First-principles data

formula, symmetry, theory, remark, ρλ figure of merit for c-axis transport [10⁻¹⁶ Ω m²]
tetragonal Au2PtTi, P4/mmm, DFT (PBEsol), doubtful: two programs disagree under PBEsol, 14.15